Computed values

| formula | theory | remark | 0 K thermochemical threshold energy [eV] |
|---|---|---|---|
| the gas-phase dissociative ionization e⁻ + MoCp2(OMe) → MoCp2⁺ + OCH3 + 2 e⁻ | PBE0-D3(BJ)//ωB97X-D3(BJ) | not checked against measurements | 8.33 |
| the gas-phase dissociative electron attachment e⁻ + TeBr4 → TeBr3⁻ + Br | B2GP-PLYP-D3(BJ)//ωB97X-D3(BJ) | not checked against measurements | -1.95 |
| gas-phase ion-pair formation e⁻ + GeH(NMe2) → GeH⁺ + NMe2⁻ + e⁻ | CCSD(T)//ωB97X-D3(BJ) | not checked against measurements | 10.67 |
| gas-phase dissociative ionization e⁻ + PPhCl2 → PCl2⁺ + Ph + 2 e⁻ | B2GP-PLYP-D3(BJ)//ωB97X-D3(BJ) | not checked against measurements | 12.05 |